Simulation summary

## bare Ru(0001), reaction Ru(tmm)(CO)3 → Ru(tmm)(CO)2* + CO* (Ru(tmm)(CO)3 = tricarbonyl(trimethylenemethane)ruthenium) at a full inhibitor layer of benzoic acid (bound by PhCOOH → C7H5O2* + ½ H2; 1.9 per nm²), 1.57 nm² cell
optB88-vdW//r²SCAN+rVV10 results
remark: not checked against measurements; the inhibitors move aside, over an unknown barrier
ΔE, separated reactants → adsorbed products: -0.81 eV

## Mo(110) surface covered by half a monolayer of oxygen on triply coordinated sites in a (2×1) pattern, bis(ethylcyclopentadienyl)ruthenium adsorbed on a full inhibitor layer of butanethiol (bound by BuSH → C4H9S* + ½ H2; 5.0 per nm²), lateral cell area: 1.82 nm²
r²SCAN+rVV10 results
interatomic distance of the closest molecule–inhibitor hydrogen–hydrogen pair: 2.17 Å
precursor Ru height relative to the top of the undisturbed layer (highest heavy atom): 1.8 Å
total Bader charge of the adsorbed molecule: 0.01 e